Computed values

- the gas-phase dissociative ionization e⁻ + AsH(CF3) → AsH⁺ + CF3 + 2 e⁻: B2GP-PLYP-D3(BJ)//ωB97X-D3(BJ) (remark: not checked against measurements) thermochemical threshold E_th(0 K) 11.92 eV
- gas-phase dissociative electron attachment e⁻ + SiMe2(CF3) → SiMe2⁻ + CF3: r2SCAN-D4//ωB97X-D3(BJ) (remark: not checked against measurements) thermochemical threshold E_th(0 K) 2.16 eV
- the gas-phase dissociative ionization e⁻ + RuMeCl3 → RuCl3 + CH3⁺ + 2 e⁻: r2SCAN-D4//ωB97X-D3(BJ) (remark: not checked against measurements; a ground state's spin is unsure) thermochemical threshold E_th(0 K) 12.08 eV
- gas-phase EI fragmentation BFI + e⁻ → [BF]⁺ + I + 2e⁻: CCSD(T)//ωB97X-D3(BJ) (remark: not checked against measurements) thermochemical threshold E_th(0 K) 12.22 eV
- ionizing collision of an electron with a free COI2 molecule producing CI2 + O⁺ + 2e: r2SCAN-D4//ωB97X-D3(BJ) (remark: not checked against measurements) thermochemical threshold E_th(0 K) 21.14 eV
- gas-phase dissociative ionization e⁻ + InMeEt → InEt⁺ + CH3 + 2 e⁻: CCSD(T)//ωB97X-D3(BJ) (remark: not checked against measurements) thermochemical threshold E_th(0 K) 8.09 eV
- electron-impact fragmentation of NbCl5(PH3) gas into the anion NbCl5⁻ and the cation PH3⁺: PBE0-D3(BJ)//ωB97X-D3(BJ) (remark: not checked against measurements) thermochemical threshold E_th(0 K) 7.19 eV
- gas-phase dissociative ionization e⁻ + TaCl2(OEt) → TaCl2⁺ + OEt + 2 e⁻: B2GP-PLYP-D3(BJ)//ωB97X-D3(BJ) (remark: not checked against measurements; a structure keeps a stray imaginary mode) thermochemical threshold E_th(0 K) 12.92 eV
- gas-phase EI fragmentation NbF5 + e⁻ → [NbF4]⁺ + F + 2e⁻: B2GP-PLYP-D3(BJ)//ωB97X-D3(BJ) (remark: not checked against measurements) thermochemical threshold E_th(0 K) 13.47 eV
- the gas-phase dissociative ionization e⁻ + Hf(EtCp)(NMe2)3 → Hf(NMe2)3⁺ + EtCp + 2 e⁻: B2GP-PLYP-D3(BJ)//ωB97X-D3(BJ) (remark: not checked against measurements) thermochemical threshold E_th(0 K) 9.68 eV
- the gas-phase ion-pair formation e⁻ + PtCl(CO)2 → PtCl(CO)⁻ + CO⁺ + e⁻: ωB97M-V//ωB97X-D3(BJ) (remark: not checked against measurements; unsure, as CCSD(T) disagrees) thermochemical threshold E_th(0 K) 11.69 eV
- Br⁻ formation from gaseous GaBr2 by electron-induced ion-pair dissociation, leaving GaBr⁺: ωB97M-V//ωB97X-D3(BJ) (remark: not checked against measurements) thermochemical threshold E_th(0 K) 7.79 eV
- the gas-phase dissociative ionization e⁻ + PS2 → PS + S⁺ + 2 e⁻: ωB97M-V//ωB97X-D3(BJ) (remark: not checked against measurements) thermochemical threshold E_th(0 K) 13.52 eV
- the gas-phase dissociative electron attachment e⁻ + HfCl3(StBu) → HfCl2(StBu) + Cl⁻: PBE0-D3(BJ)//ωB97X-D3(BJ) (remark: not checked against measurements) thermochemical threshold E_th(0 K) 1.74 eV
- the gas-phase dissociative electron attachment e⁻ + Sn(allyl)Cl3 → Sn(allyl)Cl2⁻ + Cl: ωB97M-V//ωB97X-D3(BJ) (remark: not checked against measurements) thermochemical threshold E_th(0 K) 0.42 eV
- dissociative electron attachment to gas-phase ZrO(OH)2 yielding Zr(OH)2⁻ + O: PBE0-D3(BJ)//ωB97X-D3(BJ) (remark: not checked against measurements) thermochemical threshold E_th(0 K) 6.86 eV
- the gas-phase ion-pair formation e⁻ + OsCp → Os⁺ + Cp⁻ + e⁻: B2GP-PLYP-D3(BJ)//ωB97X-D3(BJ) (remark: not checked against measurements; a structure keeps a stray imaginary mode) thermochemical threshold E_th(0 K) 10.18 eV
- gas-phase EI fragmentation VI2 + e⁻ → [VI]⁺ + I + 2e⁻: B2GP-PLYP-D3(BJ)//ωB97X-D3(BJ) (remark: not checked against measurements; includes a large, rough spin-orbit shift) thermochemical threshold E_th(0 K) 10.54 eV
- gas-phase dissociative ionization e⁻ + HfCl4(NCMe) → HfCl3(NCMe) + Cl⁺ + 2 e⁻, NCMe: acetonitrile: ωB97M-V//ωB97X-D3(BJ) (remark: not checked against measurements) thermochemical threshold E_th(0 K) 17.75 eV
- electron-impact dissociative attachment of GeH2F gas forming GeHF and H⁻: B2GP-PLYP-D3(BJ)//ωB97X-D3(BJ) (remark: not checked against measurements) thermochemical threshold E_th(0 K) 1.30 eV
- electron-impact fragmentation of TaF5(NH3) gas into the anion TaF5⁻ and the cation NH3⁺: B2GP-PLYP-D3(BJ)//ωB97X-D3(BJ) (remark: not checked against measurements) thermochemical threshold E_th(0 K) 10.30 eV
- ionizing collision of an electron with a free CoCl(CO) molecule producing Co(CO) + Cl⁺ + 2e: B2GP-PLYP-D3(BJ)//ωB97X-D3(BJ) (remark: not checked against measurements) thermochemical threshold E_th(0 K) 17.79 eV
- gas-phase dissociative ionization e⁻ + Rh(C5Me5) → Rh + C5Me5⁺ + 2 e⁻: r2SCAN-D4//ωB97X-D3(BJ) (remark: not checked against measurements; a ground state's spin is unsure; an atom's spin-orbit lowering may be too small) thermochemical threshold E_th(0 K) 9.51 eV
- gas-phase ion-pair formation e⁻ + BMeI2 → BI2⁺ + CH3⁻ + e⁻: r2SCAN-D4//ωB97X-D3(BJ) (remark: not checked against measurements) thermochemical threshold E_th(0 K) 11.05 eV